First-principles data

| Crystal | Symmetry | Method | Fermi-level density of states [per eV per atom] |
|---|---|---|---|
| Zn$_4$Cu$_3$PdLa$_2$ | P$\bar{4}$m2, no. 115 | r²SCAN | 0.63 |
| Ni$_5$Sc$_9$Ge$_8$ | Immm, no. 71 | r²SCAN | 0.46 |